- a-InGaZnO (In:Ga:Zn = 3:2:1), O atom (bonded to 2 In and 2 Ga; 3.25 Å from the defect) at interstitial H (charge +1; as a hydroxyl; nearest metals Ga at 2.3 Å, Zn at 2.5 Å, Ga at 2.7 Å, In at 2.7 Å and Ga at 3.0 Å): LAK on r²SCAN geometries (remark: such values missed their lab check; a learned potential made the glass) ¹⁷O NMR quadrupolar coupling parameter C_Q 2.61 MHz
- C in No. 227, Si dopant on the C lattice site at the positive (interstitial) Frank partial, Burgers vector 1/3⟨111⟩, line along ⟨110⟩, fault plane (111), core structure: 5/7 ring, with every atom fourfold, one defect per 10.1 Å of line: dielectric-dependent r²SCAN hybrid on r²SCAN geometries (remark: the same calculation in r2SCAN missed its lab check in Si) defect–dislocation interaction energy at defect charge q = 0, with attraction counted as positive 3.43 eV
- periclase (MgO), Na_Mg-V_Mg pair, charge -1, spin 1, about C2v symmetry, nucleus: O with 5 Mg at 2.02 to 2.07 Å, 3.08 Å from the atom with the most spin, mean of 2 alike: PBEsol on HSE06 geometries a_iso(¹⁷O) -2.65 MHz, anisotropic ¹⁷O hyperfine coupling constant b (A∥ = a + 2b) -7.03 MHz, ¹⁷O nuclear quadrupole coupling e²Qq/h 1.08 MHz, spin density integrated over the atom's Voronoi cell 0.110 electrons
- the reaction Hf(cyclo[CCHCHCHCH])(NH)Cl* → Hf(cyclo[CCHCHCHCH])(NH)* + Cl* on Hf/N-terminated HfN(100): r²SCAN+rVV10//rev-vdW-DF2 (remark: this method puts whole depositions too far uphill) ΔE_rxn (species adsorbed separately) 0.49 eV
- gaseous Mo(CH3N(CH3)NH)(N(CH3)2)3: PW6B95-D3(BJ)//ωB97X-D3(BJ) ΔE(singlet → triplet) 18.7 kJ/mol
- monoclinic HfO2 in No. 14, Sc_Hf-Sn_Hf pair, charge 0, spin 1/2, about C1 symmetry, nucleus: Sc with 7 O at 2.05 to 2.34 Å, part of the defect, 2.19 Å from the atom with the most spin: HSE (remark: transition-metal guests' couplings missed their lab check) isotropic component of the ⁴⁵Sc hyperfine interaction -12.2 MHz, axial anisotropic part b of the scandium-45 hyperfine tensor (A∥ = a + 2b) -0.30 MHz
- diffusion of As along the coincidence interface between Rh(111) and Ti-terminated TiN(111), surface cell ratio 16:13, misorientation 13.9°, ε1 = -0.4% and ε2 = -0.4% in TiN: RPBE (remark: the same calculation in r2SCAN missed its lab check; an idealized interface) energy of the segregated solute minus that at its most stable site in bulk Rh -0.21 eV
- clean CoSi2(111) with the surface stacking sequence Si/Co/Si, I atom (bonded to Si, and to Co of the surface) of intact adsorbed SiI4, surface concentration Γ = 0.91 nm⁻²: PBEsol ΔSCF on r²SCAN+rVV10 geometries (remark: not checked against measurements; at best metastable, as a reacted form is lower) I 3d5/2 BE shift (after adding the work function of the surface without adsorbates, reference: I attached to Si in SiI4 vapor) -1.22 eV
- adsorbed Co monomer on Cu(110) stretched biaxially by 3%: GGA-PBEsol (remark: not checked against measurements; the adatom is metastable, as it's lower once it enters or rearranges the surface) surface migration energy by the hopping mechanism, easiest direction 0.315 eV, activation energy for adatom hopping in the second easiest direction 1.566 eV, Ea for exchange with a surface atom 0.374 eV
- Cu3Al in No. 59, C_i-V_Cu pair, 2b-site Cu vacancy (a shorter than b): GGA-PBEsol (remark: not checked against measurements; a lower pair with a displaced host atom isn't counted) ΔEf relative to the most stable C site (Cu-rich limit set by E_f = 0 for a native defect) 0.99 eV, ΔEf relative to the most stable C site (Al-rich limit set by E_f = 0 for a native defect) 0.80 eV, relative formation energy of C (most stable site = 0) at chemical potentials midway between the two limits 0.89 eV
- layered hexagonal (held flat) GaN with Zn on 16.7% of the cation sites and Ti on 16.7% of the cation sites, clamped to the wurtzite phase's (0001) plane at +2% biaxial strain, one quasi-random Ga32Zn8Ti8N48 cell: r²SCAN (remark: not checked against measurements) energy above the wurtzite film 316.1 meV per formula unit
- 4H-SiC in No. 186, complex formed by a sulfur-for-carbon substitution and a vanadium-for-silicon substitution, 4H polytype, charge +1, spin 1, on the quasi-cubic site of C and the quasi-cubic site of Si, about C3v symmetry, nucleus: Si with 3 C at 1.84 to 1.85 Å and 1 S at 2.18 Å, 3.73 Å from the atom with the most spin, mean of 3 alike: HSE (remark: the isotropic part lacks core polarization) ²⁹Si A-tensor principal component of least magnitude -4.25 MHz, intermediate-magnitude principal value of the ²⁹Si hyperfine tensor -4.40 MHz, largest-magnitude principal value of the ²⁹Si hyperfine tensor -6.74 MHz
- alpha-Al2O3, Nb_Al center, charge -1, spin 3/2, about C3 symmetry, nucleus: Nb with 6 O at 2.11 to 2.16 Å, part of the defect and with the most spin: HSE (remark: not checked against measurements) ⁹³Nb quadrupole coupling constant e²Qq/h -14.9 MHz, quadrupole asymmetry parameter 0.00
- reaction Al(Me-amd)(C2H5)* → Al(C2H5)* + Me-amd* on Al-terminated NiAl(100), Me-amd: N,N'-dimethylacetamidinate: RPBE//rev-vdW-DF2 (remark: this method puts whole depositions too far uphill) ΔE_rxn (species adsorbed separately) -0.45 eV
- HfO2 layer on the (001) surface of silicon, O atom (bonded to 3 Hf at 2.00 to 2.17 Å; 2.4 Å from the defect's centre; 7.1 Å into the amorphous HfO2 from the other interface) at an O vacancy (charge 0; 6.6 Å into the amorphous HfO2 from the interface) in a stack: HSE (remark: one small model of the interface) IAO atomic charge of oxygen in the electronic ground state -0.73 e
- WSi2 in I4/mmm, Ir migration by the vacancy mechanism, starting from Ir on Si's site and a vacancy of Si, whose lowest pair has Ir moved to W's site: optB86b-vdW on r²SCAN geometries (remark: not checked against measurements; an upper bound; sensitive to the numerical settings; activation energies built on it missed their lab check) barrier to migration parallel to the (001) plane 1.00 eV, upper bound on the barrier to 3D long-range migration, Em 3.14 eV, energy of the highest solute–vacancy exchange transition state above the lowest-energy solute–vacancy pair 0.56 eV
- BeTe in No. 216, (111) facet, 19.6 Å thick slab with Be- and Te-terminated faces, cleaved between planes 2.45 Å apart, relaxed in a (1×1) surface cell: r²SCAN (remark: may depend on the slab's thickness; on a k-mesh that may miss the band edges) calculated band gap Eg of the slab (surface states included) 0.00 eV
- diamond-cubic Ge, Sb_Ge-V_Ge pair, at the measured lattice, charge 0, spin 1/2, about Cs symmetry, nucleus: Ge with 4 Ge at 2.45 to 2.47 Å, 2.47 Å from the atom with the most spin: PBEsol on HSE06 geometries (remark: another electronic state than HSE06's) spin density integrated over the atom's Voronoi cell 0.006 electrons
- adsorbate-free hexagonal La2O3(0001), surface O atom (bonded to 3 La, and to Hf of the adsorbate; 0.4 Å above the adsorbate-free surface's top heavy atom) beside intact adsorbed HfCl4, surface concentration Γ = 0.83 nm⁻²: HSE06 ΔSCF on r²SCAN+rVV10 geometries (remark: its lab check passed, but had no case like this; a little less sure, as it converged slowly) O 1s core ionization energy (relative to the vacuum level of the surface with no adsorbate, calibrated using one experimental peak) 535.15 eV
- amorphous In-Ga-Zn oxide (In:Ga:Zn = 1:2:1), O atom (of a hydroxyl; neighbours In at 2.15 Å (which has 6 O), In at 2.36 Å (6 O), In at 2.47 Å (6 O); H at 0.972 Å; 0.97 Å from the defect) at interstitial H (charge -1; as a hydroxyl; nearest metals In at 2.7 Å, In at 2.9 Å, Ga at 3.1 Å, Ga at 3.2 Å and In at 3.2 Å): r²SCAN (remark: such values missed their lab check; a learned potential made the glass; metals trap two of the electrons, and in HSE06 such forms are almost never as stable as charge +1; includes a lasting rearrangement of the glass) ¹⁷O NMR quadrupolar coupling parameter C_Q -6.08 MHz, η (EFG) 0.29
- (001) surface of α-PbO2-type (Pbcn) GeO2, clean surface, most stable termination considered: r²SCAN+rVV10 (remark: not checked against measurements) γ 1.73 J m⁻²
- AlH3Br adsorbed on the ZrAl3(110) surface, D0₂₃ structure, Al-terminated: RPBE//rev-vdW-DF2 (remark: the same calculation in rev-vdW-DF2 missed its lab check; some starts fell apart, so it may be short-lived) formation energy relative to Al(s), HBr(g) and H2(g) -1.78 eV
- Al(C2H5)2(pentane-2,4-dionate) adsorbed on Al-terminated Ni2Al3(10-11), acac: acetylacetonate: detailed balance with unit sticking on optB88-vdW//rev-vdW-DF2 (remark: the same calculation in rev-vdW-DF2 missed its lab check on binding energies) log10 of the desorption rate constant in s⁻¹ at 200 °C -10.6, log10 of the desorption rate constant in s⁻¹ at 300 °C -5.3, log10 of the desorption rate constant in s⁻¹ at 400 °C -1.5
- alpha-quartz SiO2 in No. 154, Hf_Si-N_O pair, global-minimum configuration found for each charge state: r²SCAN (remark: the supercell may bias an open shell's anisotropy; not checked against measurements) ∂E^f/∂ε_biax, (001) plane, tensile ε > 0, q = +1, EF = VBM -60 meV/%, strain derivative of the defect formation energy for uniaxial stress along [100] (tensile strain positive), charge state +1, EF at the VBM, minimum over defect orientations -105 meV/%, max ∂E_form/∂ε for [100] uniaxial stress, tension positive, maximum taken over orientations, charge state q = +1, εF = VBM 70 meV/%
- BH3* decomposition to BH2* and H* on the (110) face of molybdenum carrying 2.3 acetylacetonate groups per square nanometer, 1.75 nm² cell, acac: acetylacetonate: rev-vdW-DF2 (remark: this method missed its lab check on clean surfaces' barriers; the layer has a lower arrangement that the search missed; the barrier may be too high, as the path starts above the reactants' lowest state; the clean surface's cell may differ in width) TS energy shift, covered minus clean surface, gas-referenced 0.11 eV
- P21/c ZrO2 with 6.25% of the cations replaced by La and 3.12% by W, relaxed lattice parameters and positions (zero stress), one Zr29La2WO64 SQS, no configurational averaging: r²SCAN+rVV10 (remark: not checked against measurements) energy relative to the polar orthorhombic Pca2_1 phase -14.1 meV per formula unit
- SiO2 on 3C-SiC(001), model's only O atom bonded to one H and one Si in the amorphous SiO2 in a stack: PBEsol on HSE06 geometries (remark: atoms' shifts narrowly missed their lab check; one small model of the interface) O 1s ΔBE (initial state) vs. the a-SiO2 interior average -0.31 eV
- wurtzite AlN, Hf_Al-N_i pair, charge +1, spin 1/2, about C1 symmetry, nucleus: Al with 4 N at 1.80 to 1.86 Å, 1.8 Å from the atom with the most spin: PBEsol on HSE06 geometries (remark: the isotropic part lacks core polarization) ²⁷Al isotropic hyperfine coupling constant -1.24 MHz, axial part b of the aluminum-27 hyperfine interaction (A∥ = A_iso + 2b) 1.96 MHz
- hydroxylated wurtzite ZnO(0001) surface with 5.6 OH per nm² in bridge sites, surface Zn atom (bonded to 4 O, and to Cl of the adsorbate; 1.0 Å below the adsorbate-free surface's top heavy atom) beside intact adsorbed BCl3, surface concentration Γ = 0.92 nm⁻²: PBEsol ΔSCF on r²SCAN+rVV10 geometries (remark: its lab check passed, but had no case like this; the slab has an unscreened polarization field; the slab's own field lowers the top's lines by roughly 0.2 eV against the substrate's; its calibration, in a metal, may not carry over; at best metastable, as a reacted form is lower; a bond of the surface opens) Zn 2p3/2 core ionization energy (relative to the vacuum level of the surface with no adsorbate, calibrated using one experimental peak) 1024.05 eV
- splitting of surface-bound HCOOH into surface-bound COOH and one hydrogen adatom on iridium (211) precovered with methylcyclopentadienyl at an areal density of 1.6 nm⁻², cell cross-section 1.82 nm^2: harmonic transition-state theory on optB88-vdW//rev-vdW-DF2 (remark: the same calculation in rev-vdW-DF2 missed its lab check on clean surfaces' barriers) log10(kf/s⁻¹) at 200 °C 10.8, log10(kf/s⁻¹) at 300 °C 11.1, log10(kf/s⁻¹) at 400 °C 11.3, log10(k_rev/s⁻¹) at 300 °C, per site at unit coverages 2.2
- isolated slab with 8 metal-atom layers built from bulk P42/nmc Hf0.5Zr0.5O2 in the (100) orientation, indexed with a = 3.6 Å, b = 3.6 Å, c = 5.2 Å, alternating Hf/Zr layers, coverage of 1 HCl per 37 Å² surface cell on each side: PBEsol on r²SCAN+rVV10 geometries (remark: not checked against measurements; the bare film is only metastable) average adsorption energy E_ads per HCl molecule, referenced to the clean slab (negative if favourable) -2.487 eV
- rock-salt PbSe in Fm-3m, interstitial Ti: r²SCAN+rVV10 with HSE06 band edges (remark: a lower state may be missing; a charge may not be stable; such peaks were too low in GaN; this method missed its lab check on levels) free-to-bound emission peak (radiative hole capture, initial q = +3) 0.30 eV